Simulation summary

Compound, Space group, Theory, Remark, Highest-frequency Γ mode without LO–TO splitting [cm-1]
B2 Hf1 O6 Sr1, R-3, DFT (r2SCAN), without LO-TO splitting, 1258